Calculated properties

compound & case & theory & remark & result \\
\hline
a free-standing (111) film of 5 cation layers cut from polar orthorhombic (Pca21) ZrO2 & polar axis c, with 4 H2O taken up on each face and 1 × (H⁺ taken off on the positive face and H⁺ added on the negative face) per 46 Å² cell & r2SCAN+rVV10 & not checked against measurements & mean bond length in cation layer 1 (counted from the polarization's positive face) 2.170 Å; mean bond length in cation layer 2 (counted from the polarization's positive face) 2.151 Å; mean bond length in cation layer 3 (counted from the polarization's positive face) 2.149 Å; mean bond length in cation layer 4 (counted from the polarization's positive face) 2.148 Å; mean bond length in cation layer 5 (counted from the polarization's positive face) 2.148 Å \\
M-phase (P21/c) Hf0.5Zr0.5O2 (-111) film with 5 layers of metal ions and vacuum on both sides & Hf and Zr ordered in alternating planes, 2 × (O → NH) per face per 44 Å² surface cell & r2SCAN+rVV10 & not checked against measurements & mean bond length in cation layer 1 (counted from the surface, mean of both faces) 2.143 Å; mean bond length in cation layer 2 (counted from the surface, mean of both faces) 2.136 Å; mean bond length in cation layer 3 (counted from the surface, mean of both faces) 2.132 Å \\
isolated slab with 6 metal-atom layers built from bulk non-polar Pbcn HfO2 in the (100) orientation & indices for (a, b, c) = (4.9, 5.7, 5.2) Å, 2 H2O(ads) per 30 Å² on each side & r2SCAN+rVV10 & not checked against measurements & mean bond length in cation layer 1 (counted from the surface, mean of both faces) 2.074 Å; mean bond length in cation layer 2 (counted from the surface, mean of both faces) 2.080 Å; mean bond length in cation layer 3 (counted from the surface, mean of both faces) 2.081 Å \\
freestanding (100)-oriented film of rocksalt ZnO (Fm-3m, 5 cation layers thick) & unpassivated & r2SCAN+rVV10 & not checked against measurements & mean bond length in cation layer 1 (counted from the surface, mean of both faces) 2.125 Å; mean bond length in cation layer 2 (counted from the surface, mean of both faces) 2.132 Å; mean bond length in cation layer 3 (counted from the surface, mean of both faces) 2.127 Å \\
free-standing slab model of the anatase (I41/amd) TiO2 (101) surface containing 4 cation layers & 2×1 cell, with 1 × (O replaced by 2 F) on each face per 39 Å² cell & r2SCAN+rVV10 & not checked against measurements & mean bond length in cation layer 1 (counted from the surface, mean of both faces) 1.919 Å; mean bond length in cation layer 2 (counted from the surface, mean of both faces) 1.944 Å \\
substrate-free alpha-Al2O3 film (R-3c corundum) with (11-20) orientation and 8 layers of cations & clean slab, indexed to a 4.8 × 4.8 × 13.0 Å bulk cell & r2SCAN+rVV10 & not checked against measurements & mean bond length in cation layer 1 (counted from the surface, mean of both faces) 1.851 Å; mean bond length in cation layer 2 (counted from the surface, mean of both faces) 1.900 Å; mean bond length in cation layer 3 (counted from the surface, mean of both faces) 1.899 Å; mean bond length in cation layer 4 (counted from the surface, mean of both faces) 1.899 Å \\
unsupported (10-10) nanosheet of 6 cation layers taken from the wurtzite polymorph of GaN (P6_3mc) & unpassivated & r2SCAN+rVV10 & not checked against measurements & mean bond length in cation layer 1 (counted from the surface, mean of both faces) 1.902 Å; mean bond length in cation layer 2 (counted from the surface, mean of both faces) 1.950 Å; mean bond length in cation layer 3 (counted from the surface, mean of both faces) 1.948 Å \\